Q: What does HISS give for near-interface V_O, amorphous HfO2 on 1L WSe2 (3-coordinated site (all Hf) in amorphous HfO2, 2.0 Å away from interface 1) (remark: one site in one model; shallow levels aren't counted; the defect moves or rebonds away from this site; includes a wider rearrangement of the stack; a lower structure may be missing)?
A: The stable net charge for a Fermi energy anywhere between the band edges of the WSe2 monolayer is 2 e.